GAM gives a neutral Zn-on-Be antisite in BeZnSe2 (No. 26) (32-atom host supercell, chemical potentials taken from the elemental phases) a formation energy E_f of -0.7 eV.

HSE gives a neutral S vacancy in MgHg4STe4 (No. 44) (50-atom host supercell, chemical potentials taken from the elemental phases) (remark: doubtful: it includes the strain energy of another functional's geometry) a formation energy E_f of 1.7 eV.

PET-OMat-S (machine-learned potential) gives a neutral In vacancy (site 5 of 7) in In7GaP7As (Pm) (32-atom cell, from the pure elements) a formation energy E_f of 3.6 eV.

SevenNet-l3i5 (machine-learned potential) gives a neutral V vacancy (next to 8 V) in V7Ru (Im-3m) (32-atom cell, Ru-rich) a formation energy E_f of 2.0 eV.

HSE predicts that a neutral In-on-Sc antisite (site 1 of 4) in Sc4InAl2N7 (No. 8) (42-atom host supercell, chemical potentials taken from the elemental phases) (remark: doubtful: it includes the strain energy of another functional's geometry) has a formation energy E_f of 5.0 eV.

PET-OMAD-S (machine-learned potential) predicts that a neutral Ba vacancy in BaPd2Au4 (I4/mmm) (28-atom cell, from the pure elements) has a formation energy E_f of 3.4 eV.

HSE gives a neutral Al-on-Zr antisite in Zr3Co2PdAl3 (No. 157) (27-atom host supercell, chemical potentials taken from the elemental phases) (remark: doubtful: it includes the strain energy of another functional's geometry) a formation energy E_f of 1.3 eV.

HSE gives a neutral Ti vacancy in Mg2TiGa (P4/mmm) (32-atom cell, from the pure elements) (remark: doubtful: it includes the strain energy of another functional's geometry) a formation energy E_f of 1.0 eV.

optB88-vdW gives a neutral Ge vacancy (next to 2 Ge and 2 Si) in ordered Si0.5Ge0.5 (No. 2) (Si-rich limit, 32-atom supercell) (remark: doubtful: it includes the strain energy of another functional's geometry) a formation energy E_f of 2.8 eV.

r²SCAN predicts that a neutral Ga vacancy (4-fold site) in YZn2Ga2 (P4/nmm) (30-atom cell, from the pure elements) has a formation energy E_f of 1.2 eV.

optB88-vdW predicts that a neutral C interstitial in Mg5Y (R32) (24-atom cell, Mg-rich) (remark: doubtful: it includes the strain energy of another functional's geometry) has a formation energy E_f of 0.2 eV.

r²SCAN predicts that a neutral Zn-on-Si antisite in Sc3CuZn3Si2 (No. 157) (27-atom host supercell, chemical potentials taken from the elemental phases) has a formation energy E_f of 1.0 eV.

DFT-LDA gives a neutral Ga vacancy in Sr5Ga2Sn (No. 69) (32-atom host supercell, chemical potentials taken from the elemental phases) (remark: doubtful: it includes the strain energy of another functional's geometry) a formation energy E_f of 1.3 eV.

optB88-vdW gives a neutral Te vacancy (site 4 of 6) in MgCd2Zn3Te6 (Pm) (24-atom cell, from the pure elements) (remark: doubtful: it includes the strain energy of another functional's geometry) a formation energy E_f of 2.3 eV.

OFR2 predicts that a neutral Ag-on-Y antisite in SrYAgSTe2 (No. 63) (36-atom host supercell, chemical potentials taken from the elemental phases) (remark: doubtful: it includes the strain energy of another functional's geometry) has a formation energy E_f of 5.5 eV.

GGA-PBEsol predicts that a neutral H vacancy (12-fold site) in Ba2CdH6 (I4/mmm) (45-atom cell, from the pure elements) has a formation energy E_f of 1.1 eV.

r²SCAN+SOC gives a neutral Cu-on-Au antisite (next to 2 Cu and 6 Sn) in Au2CuSn3 (No. 149) (36-atom host supercell, chemical potentials taken from the elemental phases) (remark: doubtful: it includes the strain energy of another functional's geometry) a formation energy E_f of 0.4 eV.

GGA-PBEsol gives a neutral Pt-on-Co antisite in CoPt6Sn (No. 123) (32-atom host supercell, chemical potentials taken from the elemental phases) a formation energy E_f of 0.5 eV.

MACE-MPA-0 (machine-learned potential) predicts that neutral O in an interstitial position in Tl2InBiBr6 (No. 146) (30-atom host supercell, chemical potentials taken from the elemental phases) has a formation energy E_f of -1.3 eV.

PET-OMat-S+D3(BJ) (machine-learned potential) predicts that a neutral N vacancy in MnHgC4N4S4 (No. 1) (28-atom host supercell, chemical potentials taken from the elemental phases) has a formation energy E_f of 2.2 eV.

GGA-PBEsol predicts that a neutral native Zr interstitial in Zr2AuZn (No. 139) (32-atom host supercell, chemical potentials taken from the elemental phases) has a formation energy E_f of 2.6 eV.

HSE gives a neutral Ga vacancy (next to 1 N) in Ga3NAs2 (No. 20) (24-atom host supercell, chemical potentials taken from the elemental phases) (remark: doubtful: it includes the strain energy of another functional's geometry) a formation energy E_f of 2.9 eV.

HSE gives a neutral Cu interstitial in ScCuSnS3 (P21/m) (36-atom cell, from the pure elements) (remark: doubtful: it includes the strain energy of another functional's geometry) a formation energy E_f of 1.1 eV.

GGA-PBEsol predicts that a neutral O vacancy in ScNiNO (No. 47) (32-atom host supercell, chemical potentials taken from the elemental phases) has a formation energy E_f of 2.6 eV.

OFR2 gives a neutral In vacancy (5-fold site) in Sr2CaPd4In3 (P-4m2) (30-atom cell, from the pure elements) (remark: doubtful: it includes the strain energy of another functional's geometry) a formation energy E_f of 1.7 eV.

PET-OMat-S (machine-learned potential) gives a neutral Co vacancy (next to 8 Co, 2 Nb, 1 Ta and 1 W) in TaNbW2Co12 (No. 156) (48-atom host supercell, chemical potentials taken from the elemental phases) a formation energy E_f of 2.0 eV.

r²SCAN gives a neutral F interstitial in Cd3HgZn3S7 (R3m) (42-atom cell, from the pure elements) a formation energy E_f of -1.8 eV.

BLYP predicts that a neutral Ba vacancy (site 2 of 2) in Ba3Hf2MoO9 (No. 164) (30-atom host supercell, chemical potentials taken from the elemental phases) (remark: doubtful: it includes the strain energy of another functional's geometry) has a formation energy E_f of 3.7 eV.

MACE-MPA-0 (machine-learned potential) predicts that a neutral In vacancy in Cu2InAlO4 (No. 51) (32-atom host supercell, chemical potentials taken from the elemental phases) has a formation energy E_f of 4.5 eV.

HSE gives a neutral Rh-on-Ni antisite in Rh3Ni (I4/mmm) (32-atom cell, Rh-rich) (remark: doubtful: it includes the strain energy of another functional's geometry) a formation energy E_f of -0.2 eV.

GGA-PBEsol predicts that a neutral B interstitial in Sc2HfB6 (P6/mmm) (27-atom cell, from the pure elements) has a formation energy E_f of 4.1 eV.

GGA-PBEsol gives a neutral Zn vacancy in Ti6ZnSn (No. 200) (32-atom host supercell, chemical potentials taken from the elemental phases) a formation energy E_f of 3.4 eV.